Ba5Nb2O10 in C2, #5; BEEF-vdW; E_f: -2.88 eV per atom
KSrRu4P4 in Cmmm; r2SCAN; total magnetic moment per atom: 0.00 μB per atom
Nd3Cu4Ge4 in Immm, #71, (1 1 4) facet; r2SCAN; specific surface energy: 1.22 J/m^2
cation-first junction between AlInAs2 and underlying GaInAs2 held at +0.5% strain; VASP (LAK) (remark: positive if it keeps its carrier in the second material); valence band offset: 0.231 eV; conduction band offset (CBO): 0.647 eV
MgRhCu4 in Cmmm, (131) surface; RPBE; RPBE-calculated oxygen adsorption energy ΔE_O*: 0.43 eV
ThTe2 in P-62m, #189; r2SCAN+rVV10; E_f: -1.43 eV per atom
FeVO4 in Cmcm, #63; r2SCAN+U; E_f: -2.07 eV per atom [experiment: FeVO4 (P-1): formation enthalpy -277.72 kcal/mol (298 K)]
20 µm of 3C-BN, doped to 4e15 cm⁻³; Quantum ESPRESSO (PBE); VBR: 5670 V; field at which the electron impact ionization coefficient reaches 10⁴ cm⁻¹: 7.22 MV/cm; hole-initiated impact ionisation threshold (Eth,h): 6.37 eV
L12 ScIr3; PBE; total magnetic moment per atom: 0.00 μB per atom
oxygen-bridged dimer NC–Si(NH)–O–Si–H on a surface strained by +0.5%; PBE; strain and steric energy: 1.06 eV per dimer; E_ion: 6.77 eV
Si: the Si(001) surface with 3 Al and 1 O added, structure e4788a; our DFT code (PBEsol); net change in energy since the start: -0.33 eV
RbYO2 in I-42d; r2SCAN; calculated minimum direct band gap: 3.61 eV